We ran HISS on O interstitial in amorphous InGaZnO₄ (cooling rate 270 K/ps) (at a site where it rests at charge 0 as a peroxide ion, with O bonded to Ga at 1.84 Å, Zn at 2.01 Å, and O bonded to In at 2.13 Å) (remark: a learned potential made the glass; not checked against measurements, and a related check on crystals missed; a single hole may be bound too weakly; one site in one model; a lower form of another sort isn't counted) and found that its E_CBM - E(0/-) is 1.25 eV, its E_CBM - E(-/2-) is 1.59 eV, its E(0/-) - E_VBM is 1.93 eV and its E(-/2-) - E_VBM is 1.60 eV.